compound	space group	case	theory	remark	result
MnHgO₃	R3̄	-	PBEsol	-	calculated widest gap near the Fermi level 0.536 eV; calculated gap between filled and empty levels 0.536 eV
Ga₆ZnCa₂	C2/m	neutral gallium interstitial, 36-atom supercell, elemental reference states	r2SCAN	doubtful: two programs disagree under PBEsol	formation energy 1.03 eV
TaCo2Ni	I-4m2	(100) surface, 3.6 Å film	vdW-DF-cx	-	density of states within about 0.2 eV of the Fermi level 1.277 states/eV per atom; spin polarisation near the Fermi level -4.85 %; largest spin moment on one atom 0.483 μB
Mg₆Hg₄S₂TeSe₇	Pm	-	MACE-MPA-0 (machine-learned potential)	-	formation energy -0.82 eV/atom